According to r²SCAN, the 193Ir Mössbauer resonance in RbPuIrO₆ (C2/m) has an iridium quadrupole splitting Δ of -2.01 mm/s, an EFG tensor eigenvalue Vzz for Ir of -12.1 ×10²¹ V/m² and an iridium electric field gradient (EFG) asymmetry parameter of 0.68. According to r²SCAN, HgSc(CO3)2 (P-1) has an EFG tensor eigenvalue Vzz for Hg of -35.9 ×10²¹ V/m², a mercury electric field gradient (EFG) asymmetry parameter of 0.36, a magnitude of the Hg quadrupole coupling constant of 336 MHz and a frequency of the uppermost Hg NQR line of 172 MHz. According to PBEsol, YTiGe (I4/mmm) has an electrical resistivity along the a axis at 300 K of 73 μΩ cm and a resistivity parallel to c at 300 K of 83 μΩ cm. At the r²SCAN with spin–orbit coupling level, SrMgCo₂Ge₂ (P-3m1) shows a magnetic anisotropy constant K of 0.11 MJ/m³ and a magnetocrystalline anisotropy energy of 0.036 meV per magnetic atom. According to r²SCAN with HSE06 band edges, the W_Nb defect in fergusonite YNbO₄ has a ZPL (h⁺ capture at q = 0) of 4.09 eV. At the r²SCAN level, Sc3FePd2 (P4/mmm) shows an average spin moment ms per Fe site including the moments it induces of 1.21 μB. According to r²SCAN shifted to the HSE06 gap, ordered K₀.₅Na₀.₅O₂ (P2/c) has a long-wavelength index of refraction of 1.55, an electronic contribution to the dielectric constant of 2.40, a refractive index n (λ = 589 nm) of 1.66, a Δn (long-wavelength limit) of 0.167, a birefringence Δn at 589 nm of 0.232 and a direct-transition absorption onset at α = 1 × 10⁴ cm⁻¹ of 2.54 eV. According to r²SCAN+U shifted to the HSE06 gap, U₂O₂Cl₅ (Cmmm) has a limiting efficiency of a 0.5-micrometre-thick solar cell based on the direct absorption spectrum of 17.5 %. At the r²SCAN level, Ba₂Sr₂Mg₃ (R-3m) shows a Drude plasma frequency of 1.68 eV, a root-mean-square Fermi velocity of 2.48 ×10⁵ m/s, a product of resistivity and mean free path of 47.0 ×10⁻¹⁶ Ω m², a smallest principal plasma frequency of 1.50 eV, a largest intraband plasma frequency of 1.76 eV and a resistivity scaling figure of merit ρλ for the best axis of 43.1 ×10⁻¹⁶ Ω m². According to r²SCAN, CaYPtAu (Amm2) has an EFG tensor eigenvalue Vzz for Pt of 16.7 ×10²¹ V/m², a platinum electric field gradient (EFG) asymmetry parameter of 0.26, an EFG tensor eigenvalue Vzz for Au of 15.2 ×10²¹ V/m², a gold electric field gradient (EFG) asymmetry parameter of 0.49, a magnitude of the Au quadrupole coupling constant of 201 MHz and a frequency of the uppermost Au NQR line of 105 MHz. At the r²SCAN+rVV10 level, I-42d SiO2(100) on P4/nmm LaCuOSe(100) shows an ideal work of separation (W_sep) of 0.74 J m-2 and an interface dipole Δ of 2.00 eV. At the r²SCAN with spin–orbit coupling level, conduction-band electrons in Ba₃Al₂P₄ (Pnma) shows a highest power factor normalised by the relaxation time at 900 K of 27 ×10¹⁰ W/(m K² s).